DFT results

Compound; Space group; Case; Functional; Remark; Result
rhombohedral TaLiF6; R-3, #148; Ta_{Li} center; r2SCAN with HSE06 band edges; -; trap depth Ec − Et (-1/0) 0.53 eV
rosiaite-type CaSb2O6; -; V_{O} center; DD-RSH-CAM; further charges may be stable; trap depth Ec − Et (-2/-1) 0.35 eV
Ag2Ti4O9; C2/m; Nb on Ti's site, site 4i at 0.39 0 0.14; r2SCAN with HSE06 band edges; further charges may be stable; donor ionization energy (0/+1) 0.42 eV
pre-perovskite PbTiO3; I4/m; Ti on Pb's site; DD-RSH-CAM; further charges may be stable; trap depth Ec − Et (+1/+2) 1.52 eV
β-Y2Si2O7; C2/m, #12; Ni_{Y} center; r2SCAN with HSE06 band edges; -; trap depth Ec − Et (-3/-2) 0.10 eV
hexagonal Nb2Ba4O9; P6_3/m, #176; Mo_{Nb} center; hybrid DFT (HSE06); -; trap depth Ec − Et (-1/0) 1.14 eV
amorphous InGaZnO4; -; Nb on Zn's site, mean over sites; hybrid DFT (HSE06); "this method failed its lab check; a learned potential made the glass; only 2 of 6 sites gave a value"; "trap depth Ec − Et (+2/+3) -0.37 eV; trap level Et − Ev (+1/+2) 2.44 eV; trap depth Ec − Et (+1/+2) 0.34 eV"
hexagonal Ta7BiO19; P-6c2, #188; Ta_{Bi} center; r2SCAN with HSE06 band edges; -; donor ionization energy (0/+1) 0.05 eV
triclinic Nb2Li8O9; P-1, #2; Gd_{Li} center, site 2i at 0.29 0.63 0.05; r2SCAN with HSE06 band edges; "further charges may be stable; 4f levels left out"; "trap depth Ec − Et (+1/+2) 0.79 eV; donor ionization energy (0/+1) 0.51 eV"
CaNb2O4; Pbcm; O vacancy, site 4d at 0.49 0.64 0.25; r2SCAN with HSE06 band edges; -; "trap depth Ec − Et (-1/0) 0.55 eV; trap depth Ec − Et (-2/-1) 0.00 eV"
monoclinic WZn2O4; C2/c, #15; Zn_{i} center; r2SCAN with HSE06 band edges; further charges may be stable; trap depth Ec − Et (0/+2) 0.70 eV
rhombohedral Nb3TaLi4O12; R3, #146; F_{O} center, site 9b at 0.01 0.38 0.47; r2SCAN with HSE06 band edges; further charges may be stable; donor ionization energy (0/+1) 0.66 eV